Within PBEsol, 16-formula-unit wurtzite CaO supercell with 4 Zn_Ca (one quasi-random structure, cell and atomic positions fully optimized) (remark: not checked against measurements; the wurtzite cell's phonons weren't tested) is found to have a ΔE vs. the rock-salt structure of 90.8 meV per formula unit.